Simulation summary

Compound  Space group  System  Functional  Remark  m_e* [m_0]
TaAgCs2S4  Fddd  -1.5% uniaxial strain along [100]  DFT-PBEsol  doubtful  1.06